First-principles data

Compound  Space group  Functional  Remark  ΔH$_{f}$ [eV atom⁻¹]
Ti2PtSe6  C2/m  DFT (r2SCAN)  doubtful: it includes the strain energy of another functional's geometry  -0.97